Computed values

TiMo2ReTe8 in Pmm2 by DFT-LDA → DOS within ~0.4 eV of EF 0.308 states/eV per atom
Hf3W3C5 in Cm, +1.5% (001) biaxial strain by DFT (PBE) → DOS within ~0.4 eV of EF 0.369 states/eV per atom
HfZrTi2Te8 in P2/m by SCAN (remark: doubtful) → DOS within ~0.4 eV of EF 0.323 states/eV per atom
RuNbN2 in P2/m, lattice fixed to that of TaNbN2 by DFT (PBEsol) → DOS within ~0.4 eV of EF 0.581 states/eV per atom
Ta6C5 in C2/m, lattice fixed to that of W6C5 by r2SCAN meta-GGA → DOS within ~0.4 eV of EF 0.276 states/eV per atom
InCuO in Cmme by DFT (PBEsol) → DOS within ~0.4 eV of EF 0.168 states/eV per atom
WMo2VTe8 in Pmm2 by rev-vdW-DF2 (remark: doubtful) → DOS within ~0.4 eV of EF 0.322 states/eV per atom
Hf2W5N7 in C2/m, lattice fixed to that of Hf2Nb5N7 by r2SCAN meta-GGA → DOS within ~0.4 eV of EF 0.257 states/eV per atom
Mn3NiN in P-4m2 by DFT (PBEsol) → DOS within ~0.4 eV of EF 0.905 states/eV per atom, highest spin magnetic moment among all atomic sites 2.137 μ_B
In in R-3m by DFT (PBEsol) → DOS within ~0.4 eV of EF 0.427 states/eV per atom, energy difference ΔE with respect to the Pm-3m phase -84.35 meV per atom
B2NAs in P3m1, at 2 GPa by rev-vdW-DF2 → DOS within ~0.4 eV of EF 0.165 states/eV per atom
LiF2, sheet, on the lattice of AgF2 by PBE+U → DOS within ~0.4 eV of EF 0.216 states/eV per atom
TaNbN2 in Imm2, ordered Imm2 structure with 58% unlike-atom pairs by DFT-LDA → DOS within ~0.4 eV of EF 0.100 states/eV per atom
Ti6CN5 in C2/m, +2% (100) biaxial strain by r2SCAN meta-GGA → DOS within ~0.4 eV of EF 0.360 states/eV per atom, elastic strain energy 13.55 meV per atom, mean in-plane normal stress in the tension-positive convention 11.27 GPa
ZrHf2MoSi8 in C222 by RPBE → DOS within ~0.4 eV of EF 0.310 states/eV per atom
CuInSnO4 in Pmc21 by DFT (PBE) → DOS within ~0.4 eV of EF 0.192 states/eV per atom
Ge5SnSiC5 in Pm, uniaxial strain ∥ [010]: -0.5% by DFT (PBEsol) → DOS within ~0.4 eV of EF 0.140 states/eV per atom, elastic strain energy 0.326 meV per atom, σ (uniaxial, tension positive) -1.337 GPa
WSn3Te8 in P-6m2 by optB88-vdW → DOS within ~0.4 eV of EF 0.586 states/eV per atom
TiV2NbO8 in Cmm2, [001]–[100] shear strain: +3% by DFT (PBEsol) → DOS within ~0.4 eV of EF 0.384 states/eV per atom, degree of spin polarisation around EF 88.14 %, highest spin magnetic moment among all atomic sites 1.422 μ_B
AlPN2 in Amm2, lattice fixed to that of AlBN2 by PBE+D3(BJ) → DOS within ~0.4 eV of EF 0.293 states/eV per atom
VTi3Si8 in Pmm2 by DFT-LDA → DOS within ~0.4 eV of EF 0.383 states/eV per atom
PdNi6AgIn4 in Pmm2 by DFT (PBE) → DOS within ~0.4 eV of EF 0.745 states/eV per atom
TaSi6C7 in R3m by DFT (PBEsol) → DOS within ~0.4 eV of EF 0.160 states/eV per atom
Rb4Au7Sn2 in R-3m, uniaxial strain ∥ [0001]: -0.75% by DFT (PBEsol) → DOS within ~0.4 eV of EF 0.255 states/eV per atom, elastic strain energy 0.263 meV per atom, σ (uniaxial, tension positive) -0.328 GPa
ScAuGe in P42/mmc by WC → DOS within ~0.4 eV of EF 0.681 states/eV per atom
V3WO8 in Cmmm by LAK → DOS within ~0.4 eV of EF 0.279 states/eV per atom, degree of spin polarisation around EF 99.07 %, highest spin magnetic moment among all atomic sites 1.701 μ_B
InB5N4P2 in Amm2, 4.5 GPa by PBE+D3 → DOS within ~0.4 eV of EF 0.072 states/eV per atom
RhIr5Al6 in P4/mmm, lattice fixed to that of RhCo5Al6 by DFT (PBEsol) → DOS within ~0.4 eV of EF 0.182 states/eV per atom
Ta3Nb2VN6 in P3, +2.4% (0001) biaxial strain by DFT (PBE) → DOS within ~0.4 eV of EF 0.167 states/eV per atom, elastic strain energy 24.73 meV per atom, mean in-plane normal stress in the tension-positive convention 14.24 GPa
CdO in Pmn21, lattice fixed to that of SnO by r2SCAN+D3(BJ) (remark: doubtful) → DOS within ~0.4 eV of EF 0.063 states/eV per atom
Zr10CrSb5 in I422, +2% strain along the [110] axis, no transverse cell relaxation by revPBE → DOS within ~0.4 eV of EF 0.891 states/eV per atom, elastic strain energy 5.743 meV per atom, σ (uniaxial, tension positive) 3.996 GPa
NbTi3O8 in P2/m, [010]–[001] shear strain: +1.5% by DFT (PBE) (remark: doubtful) → DOS within ~0.4 eV of EF 0.343 states/eV per atom